r2SCAN with HSE06 band edges predicts that a Sn interstitial (Sn_i) in Ba2Sn in Pnma (Δμ at the growth limit of lowest defect ΔH_f) (remark: further charges may be stable) has a formation energy at the VBM for charge state 0 of 1.58 eV.
r2SCAN meta-GGA gives 197Au Mössbauer spectroscopy of Au2GeLaSi in I4mm a quadrupole splitting ΔE_Q of Au of -1.13 mm/s, a zz component of the Au electric-field-gradient tensor in its principal axis system of -9.97 ×10²¹ V/m² and a η of the EFG at Au of 0.68.
GW (G0W0 from r2SCAN) predicts that N3Sr2V in C2/c has a computed bandgap of 2.54 eV.
r2SCAN meta-GGA gives CrRh in Cmmm a Néel transition temperature of 1020 K and a speed of the fastest magnons of 79 km s⁻¹.
r2SCAN meta-GGA gives Ag2Al3HfIrZr2 in Amm2 a η of the EFG at Hf of 0.55.
r2SCAN meta-GGA predicts that IrMg2Ni3 in P6_3/mmc has a η of the EFG at Ni of 0.14.
HSE06+SOC gives valence-band holes in stannite-type copper magnesium tin selenide a thermoelectric power at 900 K and a carrier density of 1e+18 cm⁻³ of 615 uV/K, a thermoelectric power at 900 K and a carrier density of 1e+19 cm⁻³ of 504 uV/K, a thermoelectric power at 900 K and a carrier density of 1e+20 cm⁻³ of 313 uV/K and a thermoelectric power at 900 K and a carrier density of 1e+21 cm⁻³ of 151 uV/K.
r2SCAN+SOC gives valence-band holes in NaNbSe2 in P6_3/mmc (remark: The undoped crystal's own electrons and holes change the coefficient by 10 μV/K or more up to 10¹⁸ per cm³ at 600 K and up to 10¹⁹ at 900 K, and the second set's often at heavier doping and lower temperature too. Those values hang on the gap, and on giving electrons and holes the same relaxation time. r2SCAN usually makes a gap too narrow. HSE06 gives these bands a gap of 0.97 eV) a peak relaxation-time-normalized power factor at 600 K of 24 ×10¹⁰ W/(m K² s).
r2SCAN+rVV10 gives the 197Au Mössbauer spectrum of Sr3Au2As4 in C2/m a quadrupole splitting ΔE_Q of Au of 4.48 mm/s, a zz component of the Au electric-field-gradient tensor in its principal axis system of 40.5 ×10²¹ V/m² and a η of the EFG at Au of 0.51.
r2SCAN with HSE06 band edges predicts that substitutional Al on the Si site (AlSi) in CaHNaO4Si in P2_1 (Δμ at the growth limit of lowest defect ΔH_f) (remark: further charges may be stable) has a defect formation energy at mid-gap of 0.19 eV.
r2SCAN+SOC predicts that CrMnW in Imma has an orbital magnetic moment of tungsten with spins along [1 0 −4] of -0.011 μB, an orbital magnetic moment of chromium with spins along [1 0 −4] of 0.000 μB, an orbital magnetic moment of manganese with spins along [1 0 −4] of 0.040 μB, a W orbital moment for magnetization along [1 0 0.13] of -0.002 μB, a Cr orbital moment for magnetization along [1 0 0.13] of -0.011 μB and a Mn orbital moment for magnetization along [1 0 0.13] of 0.029 μB.
r2SCAN with HSE06 band edges gives interstitial Ga in In3GaO6 in R-3 (in the growth that favours it most) (remark: further charges may be stable) a defect formation energy at mid-gap of -0.97 eV.
r2SCAN with HSE06 band edges predicts that substitutional Co on the Sc site (CoSc) in yttrium scandate in P6_3cm (Δμ at the growth limit of lowest defect ΔH_f) has a defect formation energy at mid-gap of 0.53 eV.
r2SCAN+SOC gives Al3FeRh4 in P4/mmm a local orbital moment on Fe for spin quantisation along the c axis of 0.065 μB, a local orbital moment on Rh for spin quantisation along the c axis of 0.015 μB, a Fe orbital moment for magnetization along the a axis of 0.046 μB and a Rh orbital moment for magnetization along the a axis of 0.016 μB.
HSE06 hybrid DFT predicts that the complex formed by substitutional Cl on the O site and substitutional Sr on the Zr site (ClO–SrZr) in baddeleyite (zirconia) (remark: shallow levels aren't counted) has a maximum stable charge of 4 e and a most negative stable charge state of -2 e.
r2SCAN+SOC predicts that AlVZr in Imma has a Zr orbital moment for magnetization along the b axis of -0.011 μB and a local orbital moment on Zr for spin quantisation along the c axis of -0.009 μB.
r2SCAN with hybrid band edges predicts that amorphous Ti0.8Hf0.2O2 on GaN (remark: a learned potential made the glass; this method failed a lab check: barrier for electrons) has a conduction-band offset ΔE_c (barrier for electrons) of 0.748 eV.
r2SCAN+rVV10 gives a Zn(0001) coating on Ca-ended CaZrO3(010) (orthorhombic perovskite type) (remark: this method failed a lab check: a work of adhesion's change between two substrates) a Young contact angle θ_Y of 83 deg.
r2SCAN meta-GGA predicts that Ra2AmTaO6 in R-3 has a magnetic moment on the americium atom of 5.37 μB.
r2SCAN+SOC gives V4GaSiN2 in P-6m2 a magneto-crystalline anisotropy energy density K_MCA of 0.015 MJ/m³ and a magneto-crystalline anisotropy energy E_MCA of 0.0022 meV per magnetic atom.
r2SCAN+rVV10 predicts that Na3Bi2USe6 in C2/m has an average atomic basin volume of sodium from Bader analysis of 9.7 Å³, an average atomic basin volume of bismuth from Bader analysis of 23.5 Å³, an average atomic basin volume of uranium from Bader analysis of 22.6 Å³ and an average atomic basin volume of selenium from Bader analysis of 36.8 Å³.
HSE06+SOC predicts that low-temperature monoclinic barium bismuthate in P2_1/c has an intrinsic carrier density at 300 K of 2.4e+14 cm⁻³.
r2SCAN meta-GGA predicts that Cu2MnPt in P4/mmm has a zz component of the Pt electric-field-gradient tensor in its principal axis system of -1.08 ×10²¹ V/m² and a η of the EFG at Pt of 0.00.
r2SCAN+rVV10 predicts that 197Au Mössbauer spectroscopy of AuKTe in P6_3/mmc has a quadrupole splitting ΔE_Q of Au of 4.09 mm/s, a zz component of the Au electric-field-gradient tensor in its principal axis system of 38.6 ×10²¹ V/m² and a η of the EFG at Au of 0.00.